Q: What does GGA-PBEsol give for substitutional In on the Ru site in RuAl (space group Pm-3m) (remark: not checked against measurements)?
A: The E_f − E_f,min for In sites, Ru-rich limit bounded by zero native defect formation energy is 1.19 eV, the E_f − E_f,min for In sites, Al-rich limit bounded by zero native defect formation energy is 0.00 eV and the formation energy relative to the most stable In site, at the midpoint of the chemical potential range is 0.06 eV.

Q: What does r²SCAN give for substitutional In on the Si site in MoSi2 (space group I4/mmm) (remark: not checked against measurements)?
A: The E_f − E_f,min for In sites, Mo-rich limit bounded by zero native defect formation energy is 0.00 eV, the E_f − E_f,min for In sites, Si-rich limit bounded by zero native defect formation energy is 1.87 eV and the formation energy relative to the most stable In site, at the midpoint of the chemical potential range is 0.00 eV.

Q: What does RPBE give for In on Si's site in TiSi2 (space group Fddd) (with a the shortest axis and c the longest) (remark: not checked against measurements)?
A: The E_f − E_f,min for In sites, Ti-rich limit bounded by zero native defect formation energy is 0.00 eV, the E_f − E_f,min for In sites, Si-rich limit bounded by zero native defect formation energy is 1.95 eV and the formation energy relative to the most stable In site, at the midpoint of the chemical potential range is 0.00 eV.